(100) V4Al3 surface in I4/mmm, d_slab = 6.2 Å by DFT-r2SCAN → mean distance to the nearest neighbour 2.491 Å, distance between the film's outermost nuclei 4.889 Å, shortest distance between two atoms 2.369 Å
YPd5Te in P4/mmm by PBEsol+SOC → density of states within about 0.4 eV of the Fermi level 0.360 states/eV per atom
hexagonal Ni3In, Ag replacing Ni (AgNi), 5.56% Ag substitution by DFT (LDA) → density of states within about 0.4 eV of the Fermi level 1.300 states/eV per atom, largest spin moment on one atom 0.003 μB
Sr4CaB3PN5 in Pm, middle pair by DFT-r2SCAN → shortest distance between the two P atoms 4.036 Å
Zr3NiSi3 in C2/m, Ge replacing Si (GeSi) (next to 1 Ni, 1 Si and 7 Zr), 16.7% Ge substitution by LDA (VWN) → density of states within about 0.4 eV of the Fermi level 0.510 states/eV per atom
Ag2BiInS4 in Pmn21, Si substituting for In, 1 in 4 by AM05 (remark: doubtful: it includes the strain energy of another functional's geometry) → substitution energy -0.02 eV
TiZrCN in R3m, neutral C-site vacancy (VC), supercell of 28 atoms by TASK → density of states within about 0.4 eV of the Fermi level 0.289 states/eV per atom
Y4CTe2 in P-1, Si replacing C (SiC), 1/5 substitution by DFT (LDA) → density of states within about 0.4 eV of the Fermi level 0.673 states/eV per atom
MnCuO2 in I4122 by DFT-HSE06 (remark: doubtful: the cell and its end members may not have kept one structure) → energy of mixing from CuO and MnO in the P42/mmc structure -167.4 meV/atom
Co2Pt2Ni5 in C2/m, (001) surface, 10.8 Å film by DFT-r2SCAN → calculated band gap 0.00 eV
α-vanadia in Pmmn, Ge replacing O (Ge_O) (1-fold site), 1/20 substitution by DFT-PBEsol → net spin moment of the cell 4 μB, largest spin moment on one atom 0.656 μB
ScHf3C2S2 in P3m1 by MACE-MPA-0 (machine-learned potential) → bulk modulus 162 GPa
(100) Zr2Zn3 surface in Fdd2, d_slab = 9.3 Å by r2SCAN+rVV10 → surface energy 2.06 J/m²
Hf2O in Pnnm by LDA (VWN) → density of states within about 0.2 eV of the Fermi level 0.327 states/eV per atom
Ca6ZrSe8 in Fm-3m, neutral H at an interstitial site (H_i), supercell of 30 atoms by DFT-r2SCAN (remark: doubtful: the moment doesn't fit the electron count, so bands are partly filled on this k-mesh) → calculated widest gap near the Fermi level 2.122 eV, calculated gap between filled and empty levels 0.000 eV
(10-10) Pt2Pd7 surface in P-62m, d_slab = 19.7 Å by r2SCAN+SOC (remark: doubtful: it includes the strain energy of another functional's geometry) → surface energy 1.61 J/m²